* m-ZrO2, carbon–hafnium defect pair (C_{O}–Hf_{Zr}), charge -1, spin 1/2, on the O site with 4 Zr at a mean 2.21 Å, about C1 symmetry, nucleus: Zr with 6 O at 2.05 to 2.31 Å and 1 C at 2.27 Å, 2.27 Å from the atom with the most spin: r2SCAN on HSE06 geometries (remark: this charge is never the stable one) e²qQ/h (⁹¹Zr) -21.9 MHz, spin density integrated over the atom's Voronoi cell 0.092 electrons
* baddeleyite-type HfO2, carbon–tungsten defect pair (C_{O}–W_{Hf}), minimum-energy configuration at every charge state: DD-r2SCAN (remark: not checked against measurements) relaxation volume of the defect with charge -2, electron chemical potential at the VBM 7.7 Å³, relaxation volume of the defect with charge -2, electron chemical potential at the CBM 5.2 Å³
* aqueous cleavage of the Ge-O bond of Ge(GeH3)3-OH (a cluster model of germanium) by F⁻, associative attack at 1 molar etchant, with 3 more water molecules included explicitly: ωB97M-V/SMD//B3LYP-D4 (remark: this method missed its lab check; in ωB97M-V/SMD it lies below a neighboring minimum, so is no barrier from that side) Gibbs energy of the Ge–O cleavage/H-transfer transition state TS2 at 25 °C relative to the reactants at infinite separation 74.5 kJ/mol
* Si dangling bond back-bonded to three O atoms near the interface of SiO2 on Si0.5Ge0.5(001) strained to Si, 3.6 Å into the amorphous SiO2 from interface 2, total charge 0, reaction: Si-H + HCl → Si-Cl + H2: r2SCAN+rVV10 (remark: one path at one site in one model; not checked against measurements) forward energy barrier 1.57 eV
* amorphous oxide of In and Ga in the atomic ratio 1:5, Ga atom (bonded to 4 O; 3.97 Å from the defect) at an O vacancy (charge +2; the missing O was bonded to 3 Ga; nearest metals Ga at 1.4 Å, Ga at 2.2 Å, Ga at 2.4 Å, Ga at 3.4 Å and Ga at 3.5 Å): HSE06 on r2SCAN geometries (remark: such values missed their lab check; a learned potential made the glass; the structure isn't a minimum in HSE06; includes a lasting rearrangement of the glass; the sign means little, as η is near 1) ⁷¹Ga quadrupolar coupling constant C_Q -16.6 MHz
* α-Al2O3(0001) (hydroxylated, bridging OH: 15.3 nm⁻²), band of the bend of OH bonded to two Al and Hf (the lower in wavenumber of 2 such; 2 modes per cell) at the reacting site before the step O-H* + O-Hf(OH)3* → (O)2Hf(OH)2* + H2O (earlier: HfCl4 binds at O-H and loses Cl as HCl, then H2O replaces the grafted group's Cl with OH, releasing HCl (three times)), cell area 1.4 nm²: rev-vdW-DF2 (remark: such values missed their lab check in r2SCAN+rVV10; less sure, as it couples to atoms that were held) harmonic vibrational frequency (intensity-weighted average) 837 1/cm
* polar Pca2₁ ZrO2 with cation-site Sc and anion-site H fractions of 6.25% and 3.12% respectively, zero stress, single Zr30Sc2O62H2 SQS cell, homogeneous polarization switching with polar and spacer layers interchanged: HSE06 on r2SCAN+rVV10 geometries (remark: the band's highest image may be no saddle; another path to the same state is lower) theoretical E_gap (at the transition state) 5.89 eV
* reaction Rh(EtCp)(chd)* → Rh(EtCp)* + chd* on Rh(211) precovered with 1.1 (EtCp) per nm², 1.78 nm² cell, chd: 1,3-cyclohexadiene: harmonic transition-state theory on optB88-vdW//rev-vdW-DF2 (remark: the same calculation in rev-vdW-DF2 missed its lab check on clean surfaces' barriers; DFT didn't follow the whole path; may be too fast, as any rise to the separated fragments isn't counted) log10 γ (reaction probability per gas-phase collision with the surface, no blocking by the layer, 300 °C) 0.0
* Ti2N [P42/mnm], Br trapped at a vacancy of Ti, Br next to 4 N and 5 Ti, including the vacancy's formation, Br taken from Br2 gas, removed Ti referred to the pure element: RPBE on rescaled r2SCAN geometries (remark: not checked against measurements) E_sol (no ZPE) 4.34 eV, energy of dissolution (r2SCAN ZPVE included) 4.37 eV
* (10-14) surface of MgCl2, reaction Mg* + 2 Cl* + 2 H2O(g) → Mg vacancy + Mg(OH)2(g) + 2 HCl(g) at a top Mg atom (originally bonded to 5 Cl), 1.56 nm² surface cell: rev-vdW-DF2//r2SCAN+rVV10 (remark: r2SCAN+rVV10 missed its lab check on which materials etch) overall reaction energy, normalised to the number of atoms removed 4.70 eV
* hydroxylated wurtzite ZnO(0001) (5.6 bridging OH/nm²), surface O atom (bonded to Zn, and to Sn of the adsorbate; 0.6 Å above the adsorbate-free surface's top heavy atom) beside the adsorbed product of the step O-SnCl3* + H2O → O-SnCl2(OH)* + HCl (earlier: SnCl4 binds at O-H and loses Cl as HCl), adsorbed at a surface density of 0.92 × 10¹⁴ per cm²: r2SCAN ΔSCF on r2SCAN+rVV10 geometries (remark: its lab check passed, but had no case like this; the slab has an unscreened polarization field; the product may have lower forms) core-hole screening contribution to the O 1s BE shift relative to the substrate signal 0.08 eV
* a free-standing (100) film of 6 cation layers cut from polar orthorhombic (Pca21) HfO2, polar axis c, 1×2 cell, bare, doped with 1 La for Hf and 1 F for O per 51 Å² cell, dopants in the second cation layer: one-shot HSE06 on r2SCAN+rVV10 orbitals and geometries (remark: not checked against measurements) La incorporation energy from hexagonal La2O3 and HF with monoclinic HfO2 and H2O formed -0.337 eV per La
* monoclinic Ga2O3, potassium dopant on a gallium site, Ga site with 6 O ligands, mean bond length 2.00 Å, net spin moment 1 μB when the charge is -1 and 0 μB when it is -2: DFT (r2SCAN) (remark: one charge is never the lowest (negative U); such energies were too low in their lab check) vertical emission energy for radiative electron capture at charge state -1 1.13 eV, vertical photoionisation energy for electron release from charge state -2 2.69 eV
* ordered Hf0.5Zr0.5O2 [Pc], strontium–vacancy defect pair (Sr_{Hf}–V_{O}), polar orthorhombic phase, Hf and Zr in alternate (001) planes, charge +1, spin 1/2, on the O site with 2 Hf and 1 Zr at a mean 2.11 Å, about C1 symmetry, nucleus: O with 2 Hf at 2.11 to 2.18 Å, 1 O at 2.20 Å and 1 Zr at 2.21 Å, 2.2 Å from the atom with the most spin: r2SCAN on HSE06 geometries (remark: this charge is never the stable one; in a test radical the isotropic part was over 25% off the all-electron value) isotropic ¹⁷O HFCC -83.7 MHz, uniaxial hyperfine constant b of the oxygen-17 nucleus (A∥ = a + 2b) -74.5 MHz
* aqueous Hf-O scission with HF as the etching species (Hf(OH)3-OHf(OH)3 cluster for HfO2), plus 4 explicit H2O, etchant conc. 1 M, route beginning with attachment of the incoming group to the metal: PBE0-D3(BJ)/SMD//B3LYP-D4 (remark: this method missed its lab check; includes the metal's uptake of water; the metal may hold too few waters; forms with a further bridge, which can be much lower, were left out) product-complex free energy at 25 °C, referenced to the free reactants -110.2 kJ/mol
* reactant-side complex (gas-phase oxidative addition, RhCl3 + N2H4 → Rh(NH2)2Cl3), singlet state: ωB97X-D3(BJ) (remark: a ground state's spin is unsure) entropy relative to the separated reactants at 298 K and 1 bar -167.4 J/(mol K)
* hexagonal La2O3, hafnium–hafnium defect pair (Hf_{La}–Hf_{La}), charge -1, spin 1/2, about C1 symmetry, nucleus: O with 4 La at 2.31 to 2.57 Å, part of the defect, 5.09 Å from the atom with the most spin: PBEsol on HSE06 geometries (remark: this charge is never the stable one; the cell is far too small for this state) isotropic ¹⁷O HFCC -2.43 MHz, uniaxial hyperfine constant b of the oxygen-17 nucleus (A∥ = a + 2b) -0.11 MHz, nuclear quadrupole coupling constant of ¹⁷O -1.08 MHz, spin density integrated over the atom's Voronoi cell 0.003 electrons
* C_Si near the 4H-SiC(0001)/Al2O3 interface, Si-terminated (0001) 4H-SiC/Al2O3 interface 1, site 5.9 Å from it on the 4H-SiC side, bonded to 4 C: DFT (r2SCAN) (remark: one site in one model; the same calculation in HSE06 missed its lab check) effective correlation energy U_eff at charge state 0 3.97 eV
* interstitial metal atom, Fe, in organosilicate low-k dielectric (SiCOH) with [CH3]/[Si] = 2/3, mean over the most stable site of each cell: DFT (r2SCAN) (remark: not checked against measurements; the glass is a bond-switching model) double donor level (+1/+2) above Ev 2.00 eV, donor level (0/+1) above Ev 3.51 eV, acceptor level (−1/0) above Ev 5.12 eV
* Si substituting for C near the SiO2/4H-SiC interfaces on the (0001) and (000-1) faces, model 3, C-terminated (000-1) 4H-SiC/SiO2 interface 2, site 3.0 Å from it on the 4H-SiC side, bonded to 4 Si: hybrid DFT (HSE06) (remark: one site in one model; one charge is only metastable; this method missed its lab check) E(0/-1) − EV, with EV of amorphous SiO2 5.95 eV, EC − Et (0/-1, a-SiO2) 1.52 eV
* amorphous oxide of Ga and Zn in the atomic ratio 1:2, Ga atom (bonded to 4 O; 3.95 Å from the defect) at an O vacancy holding one H (charge -1; as H on metal; the missing O was bonded to 1 Ga and 3 Zn; nearest metals Zn at 1.3 Å, Ga at 1.7 Å, Zn at 2.0 Å, Zn at 2.1 Å and Zn at 3.2 Å): HSE06 on r2SCAN geometries (remark: such values missed their lab check; a learned potential made the glass; it may ionize in a larger cell; metals trap two of the electrons, and in HSE06 such forms are almost never as stable as charge +1) ⁷¹Ga quadrupolar coupling constant C_Q 16.5 MHz
* adsorbed SiH2I2 → adsorbed SiHI2 + adsorbed H on Co/Si-terminated CoSi(100) bearing 1.3 iPr-amd ligands per nm², 1.56 nm² cell, iPr-amd: N,N'-diisopropylacetamidinate: harmonic transition-state theory on RPBE//rev-vdW-DF2 (remark: a bond is so stretched that an adsorbate may be little more than its pieces) log₁₀(k_−1/s⁻¹), reverse step, per site with θ = 1 for each reacting adsorbate, T = 300 °C 6.9
* β-Si3N4(0001) with NH2 at 6.0 × 10¹⁴ cm⁻² and NH at 6.0 × 10¹⁴ cm⁻², reaction NH2* + H2O2 → OOH* + NH3 (surface group's replacement), 1.50 nm² supercell: r2SCAN+rVV10 post-reaction bond distance R(Si-O) of the newly formed bond 1.70 angstrom
* Ir at the Σ13 (510)[001] symmetric tilt grain boundary in bcc Mo, most favorable interstitial site, 1 solute per 0.76 nm² of boundary: DFT (r2SCAN) (remark: this method missed its lab check) segregation energy from substitutional solution in bulk molybdenum (negative when the solute is bound) -0.28 eV